DFT results

DFT-r2SCAN gives ZnAg2AsSe4 in I-4, tetragonal a density of 5.450 g/cc, an average distance from each atom to its closest neighbor of 2.508 Å, an a-axis length of 6.036 Å, a lattice parameter c of 11.24 Å and a mean Se–neighbor distance (4 nearest neighbors) of 2.557 Å.

DFT-r2SCAN gives ZrHfPd2 in Cmmm a density of 10.87 g/cc, an average distance from each atom to its closest neighbor of 2.834 Å and a mean Hf–neighbor distance (8 nearest neighbors) of 2.777 Å.

DFT-PBEsol gives Ni4Co8WTaTi2 in Fmm2, orthorhombic a density of 10.71 g/cc, an average distance from each atom to its closest neighbor of 2.491 Å, an a-axis length of 7.108 Å, a length of lattice vector b of 7.208 Å, a lattice parameter c of 14.13 Å and a mean Ta–neighbor distance (12 nearest neighbors) of 2.529 Å.

DFT-r2SCAN predicts that Sc4Si3Ge in Cm, monoclinic has a density of 3.805 g/cc, an average distance from each atom to its closest neighbor of 2.611 Å, an a-axis length of 8.009 Å, a length of lattice vector b of 7.381 Å, a lattice parameter c of 5.360 Å and a conventional unit cell angle β of 111.9 degrees.

DFT-HSE06 gives CsAsS3 in Immm, orthorhombic a density of 2.940 g/cc, an average distance from each atom to its closest neighbor of 2.457 Å, an a-axis length of 7.409 Å, a length of lattice vector b of 9.325 Å, a lattice parameter c of 9.941 Å and a mean As–neighbor distance (4 nearest neighbors) of 2.176 Å.

DFT-r2SCAN gives LiCuIn4P2S4 in Pmn21 a density of 4.305 g/cc, an average distance from each atom to its closest neighbor of 2.431 Å, an a-axis length of 4.058 Å, a length of lattice vector b of 8.134 Å, a lattice parameter c of 16.83 Å and a mean P–neighbor distance (4 nearest neighbors) of 2.528 Å.

DFT-PBEsol gives Ca4Zn2N2BiSb in I4/mmm, tetragonal a density of 5.437 g/cc, an average distance from each atom to its closest neighbor of 2.437 Å, an a-axis length of 7.021 Å, a lattice parameter c of 8.051 Å, a mean Sb–neighbor distance (12 nearest neighbors) of 3.301 Å and a mean Bi–neighbor distance (12 nearest neighbors) of 3.301 Å.

DFT-r2SCAN predicts that the hafnium iron cobalt nitride Hf6Fe2CoN6 in Fmmm, orthorhombic has a density of 12.63 g/cc, an average distance from each atom to its closest neighbor of 2.062 Å, an a-axis length of 4.454 Å, a length of lattice vector b of 11.76 Å, a lattice parameter c of 13.31 Å and a mean Co–neighbor distance (2 nearest neighbors) of 1.953 Å.